First-principles data

[DFT-PBEsol] Sc2GeTe4 [C2/m]: bulk modulus K = 40 GPa
[DFT-r2SCAN] NaSr₃RuO₆ (sodium strontium ruthenium oxide) [#167]: bulk modulus K = 104 GPa
[r2SCAN+U] Ca16GeV15O48 [P-1]: bulk modulus K = 191 GPa
[r2SCAN+U] ZnNiGe₂O₆ [#15]: bulk modulus K = 125 GPa
[DFT-r2SCAN] Ag2CdSiO4 [I-4]: bulk modulus K = 102 GPa
[DFT-r2SCAN] La-Pt compound LaPt₃ [#221]: bulk modulus K = 156 GPa
[DFT-r2SCAN] Y₄Te₃S₂ [#12]: bulk modulus K = 48 GPa
[DFT-r2SCAN] LiPrW₂O₈ (lithium praseodymium tungsten oxide) [#2]: bulk modulus K = 83 GPa
[DFT-r2SCAN] Ta₂TeS₃ [#44]: bulk modulus K = 33 GPa
[r2SCAN+rVV10] SnTe₂ (tin telluride) [#164]: bulk modulus K = 22 GPa
[DFT-r2SCAN] Ta-Be compound TaBe₃ [#166], NM calculation: bulk modulus K = 170 GPa
[DFT-r2SCAN] Nb₆V₃Ni₃C₂ (niobium vanadium nickel carbide) [#44]: bulk modulus K = 226 GPa